Simulation summary

crystal	symmetry	system	functional	effective mass of electrons [m_0]
CH8N4O4Te	P-1	-2% biaxial strain in the (100) plane	r2SCAN+rVV10	0.92
Cu4Sb4Se3STe4	Pm	-3% biaxial strain in the (001) plane, other dimensions held	rev-vdW-DF2	0.19
CdSiN2	I-42d	+2.4% biaxial strain in the (001) plane	HLE17	0.31
Ag₂InF₅	Cmcm, No. 63	(010) plane strained biaxially by -1%	r2SCAN	0.51